First-principles data

## In (space group Im-3m), +2% uniaxial strain along [111]
PBEsol results
density of states within about 0.2 eV of the Fermi level: 0.449 states/eV per atom
mean Fermi velocity: 15.33 10⁵ m/s
energy relative to the unstrained cell: 0.923 meV/atom
uniaxial stress, positive in tension: 0.166 GPa

## monoclinic In2SbBi (space group P21/m), +2.4% (001) biaxial strain
PET-OMAD-S (machine-learned potential) results
energy relative to the unstrained cell: 3.043 meV/atom
mean in-plane stress, positive in tension: 0.639 GPa